With SevenNet-0 (machine-learned potential), we obtain for TiSiN2O (Cc) (+0.5% uniaxial strain along [001]) a lowest zone-centre optic mode frequency (negative when imaginary) of 126.1 cm^-1.

With PET-MAD-S 1.6+D3(BJ) (machine-learned potential), we obtain for Al2InSb3 (I-4m2) a lowest zone-centre optic mode frequency (negative when imaginary) of 45.43 cm^-1.

With DFT (PBE), we obtain for GaAlP2 (P-4m2) a lowest zone-centre optic mode frequency (negative when imaginary) of 122.7 cm^-1.

With MACE-MPA-0+D3(BJ) (machine-learned potential), we obtain for a two-dimensional structure of PtO2 a lowest zone-centre optic mode frequency (negative when imaginary) of 470.8 cm^-1.